DFT results

derived from r2SCAN, and from the RPA on the lowest face (on RPBE's orbitals, with r2SCAN's relaxation) run on CuScHf2N4 [P-3m1, No. 164] finished: Griffith fracture toughness (RPA) = 0.73 MPa √m
r2SCAN+rVV10 run on half-Heusler TaFeSb finished: volume per atom = 17.1 Å³ per atom
r2SCAN+rVV10 run on HgCd3Zn2Te2Se4 [P-4m2, No. 115] finished: theoretical band-gap energy = 0.61 eV
r2SCAN meta-GGA run on Sr3Al2F12 [Ia-3d, No. 230] finished: volume per atom = 14.5 Å³ per atom
DD-RSH-CAM with spin-orbit coupling run on CuAl3PN5 [P-421m, No. 113] finished: theoretical band-gap energy = 3.76 eV
r2SCAN meta-GGA run on Hf7RuO16 [P1] finished: density ρ = 9.97 g cm⁻³, energy above the lowest-energy combination of other phases = 77 meV per atom, cohesive energy of the solid = 7.41 eV per atom
r2SCAN+rVV10 run on Ba3TaF11 [Fmmm] finished: density ρ = 5.52 g cm⁻³, energy above the lowest-energy combination of other phases = 19 meV per atom, cohesive energy of the solid = 5.63 eV per atom
DFT (PBEsol) run on KBaPt3AuTl2In2 (1 0 1) surface [Pm, No. 6] finished: surface energy σ = 0.63 J/m²